Computed values

PBEsol predicts that LaYO3 in P-3m1, no. 164 (+1% uniaxial strain along [0001]) has a lowest optical phonon at the zone centre (negative if imaginary) of 69.78 cm⁻¹, a mean lattice thermal conductivity at 300 K of 2.934 W/(m K), a lattice thermal conductivity across the c axis at 300 K of 2.976 W/(m K), a lattice thermal conductivity along the c axis at 300 K of 2.848 W/(m K) and a mean lattice thermal conductivity at 300 K with a single isotope of each element of 2.934 W/(m K). vdW-DF3-opt1 predicts that Zr2PSe2 in C2/m, no. 12 has a volume of 21.8 Å³/atom. HISS predicts that Sc4Al3N7 in R3m, no. 160 has a calculated smallest direct gap of 3.194 eV. HISS+SOC predicts that YAgZn2 in Fm-3m, no. 225 has a density of states within about 0.2 eV of the Fermi level of 0.315 states/eV per atom and a mean Fermi velocity of 7.443 10⁵ m/s. r²SCAN gives AlB2-type ScB2 (remark: doubtful: two programs disagree under PBEsol) a resistivity from phonons at 300 K (along c) of 9.269 μΩ cm. As measured, it has a resistivity of 55 μΩ cm (293 K, approximate, read from a figure). MS2 predicts that CoSn2 in I4/mcm has a density of states within about 0.2 eV of the Fermi level of 0.428 states/eV per atom. r²SCAN gives Ga2Al2NSb3 in Cm, no. 8 a density of 5.077 g/cm³, a mean distance to the nearest neighbour of 2.311 Å, a lattice constant a of 13.37 Å, a lattice constant b of 3.995 Å, a lattice constant c of 7.135 Å and a β of the conventional cell of 100.6 °. PBEsol predicts that Ru3Al2Si in Cmmm, no. 65 (remark: without LO-TO splitting) has a highest zone-center phonon frequency of 368 cm-1.